According to rev-vdW-DF2, CH<sub>3</sub>C on Mo(110) (1.12 nm² cell) (remark: a forced packing, past saturation) has an adsorbate formation energy averaged over the layer, 11.6 nm⁻², with chemical potentials set by CH<sub>4</sub>(g) and H<sub>2</sub>(g) of 1.82 eV. According to r2SCAN on HSE06 geometries, interstitial O complexed with H at an interstitial site (O<sub>i</sub>–H<sub>i</sub>) in HfZrO<sub>4</sub> (HZO) (space group No. 7) (polar orthorhombic phase, Hf and Zr in alternate (001) planes, charge 0, spin 1/2, about C1 symmetry, nucleus: O with 2 O at 2.05 to 2.30 Å, 2 Hf at 2.08 to 2.13 Å and 1 Zr at 2.23 Å, part of the defect and with the most spin) (remark: this charge is never the stable one; in a test radical the isotropic part was over 25% off the all-electron value) has an isotropic ¹⁷O HFCC of -83.5 MHz and an axial component of the ¹⁷O hyperfine tensor, (A∥ − A<sub>iso</sub>)/2 of -87.7 MHz.